MgCo6Si4Ge2 (P3m1), +2% biaxial strain in the (0001) plane | SevenNet-l3i5 (machine-learned potential) | atomic volume 12.8 A^3/atom
Ge3Si (P-4m2), -2% biaxial strain in the (100) plane | DFT (r2SCAN) | atomic volume 21.4 A^3/atom
tetragonal Ca6N2PSb (P4/mmm) | PBE0@PBE | computed Eg 2.19 eV
tetragonal VNbMo2O10 (P4mm), under +1.2% shear between [001] and [100] | DFT-PBEsol | DOS within ~0.4 eV of EF 0.264 states/eV per atom | spin polarization ratio near the Fermi energy -4.33 % | maximum site-projected spin moment 0.482 μB
rhombohedral InBAsSb (R3m) | DFT-PBE (remark: doubtful) | second-order elastic constant C44 32.79 GPa | Hill-averaged Poisson ratio 0.255 | empirical Vickers hardness estimate 5.441 GPa | polycrystalline P-wave velocity 4.416 km s⁻¹ | transverse sound velocity vt of the polycrystalline aggregate 2.532 km s⁻¹ | elastic-constant Debye temperature TD 291.1 K
monoclinic HfSSe (P2/m), -1% [001] uniaxial strain | PBE+D3(BJ) (remark: without LO-TO splitting) | highest Γ-point phonon frequency 311 cm⁻¹
tetragonal SrPbTi2O6 (P4/mmm), -2.4% equibiaxial strain in (001) | DFT-PBE (remark: doubtful) | electron effective mass 0.63 m_0
cubic SnMg (Fm-3m) | SCAN | DOS within ~0.2 eV of EF 0.575 states/eV per atom | average vF 10.31 10⁵ m/s
cubic CSiO4 (F-43m) | DFT (LDA) | wavenumber of the lowest-lying optical phonon at the Brillouin zone centre (negative if imaginary) -227.5 cm⁻¹
SnPb3Te4 (Pm-3m) | DFT-PBEsol | heat of formation -0.34 eV per atom
monoclinic ordered Ge0.125Si0.875 (Pm) | MACE-MPA-0 (machine-learned potential) | atomic volume 20.9 A^3/atom
NbN (P63mc), at 9 GPa | DFT-PBEsol | dilatation ΔV/V -3.568 %
rhombohedral ordered Sc0.75In0.25N (R-3m) | PET-MAD-S 1.6 (machine-learned potential) | atomic volume 11.6 A^3/atom
beta-Si3N4, -0.75% equibiaxial strain in (10-10) | DFT-PBEsol | electron effective mass 0.50 m_0; vs experiment: Si3N4 (amorphous): electron mass = 0.5 m_e (film, approximate value)
orthorhombic Hf2VNbSi4 (Pmmm) | rev-vdW-DF2 | atomic volume 16.0 A^3/atom
HgGaS2 (P-6m2) | PBE+D3(BJ) | ρ_calc 5.542 g/cc | mean NN distance 2.438 Å | lattice constant a 4.019 Å | unit-cell edge length c 14.32 Å
Zn4S3Se (P3m1), -1% uniaxial strain along [0001] | HSE06@PBE | computed minimum vertical band gap 3.005 eV
orthorhombic AgAl5 (Pmmn), under 1.5 GPa | DFT (r2SCAN) | atomic volume 16.0 A^3/atom
cubic CsRbAgInBr6 (F-43m) | hybrid DFT (HSE06) | computed Eg 1.16 eV
orthorhombic Sn4C3Ge (Amm2) | DFT (r2SCAN) | DOS within ~0.2 eV of EF 0.068 states/eV per atom
monoclinic SnGe5Se2Te4 (Cm) | PET-OMat-S (machine-learned potential) | heat of formation -0.17 eV per atom
BiSb3Se3Te3, atomically thin sheet, biaxially strained in plane by -1.2% | DFT-PBE | hole effective mass (harmonic mean over directions) 0.223 m_0
SnGeSi (P3m1) | DFT-PBE | atomic volume 26.9 A^3/atom
orthorhombic CaTi2O5 (Pmmn), under 15 GPa | DFT-PBE | maximum first-shell Ti–neighbour separation r_max 2.025 Å | dilatation ΔV/V -19.34 %